formula	space group	system	theory	avg. 1NN radial relaxation around the defect (+ outward, − inward) [Å]	maximum change in position of a host atom [Å]
orthorhombic Zn3IrHf4	No. 47	neutral Hf vacancy defect (Vac_Hf) (next to 8 Zn), 32-atom supercell	r2SCAN	-0.337	0.394